Formula, Space group, Method, DOS within ~0.4 eV of E_F [states/eV per atom]
Ga2Al2N3As, "Pm, monoclinic", DFT-PBEsol, 0.065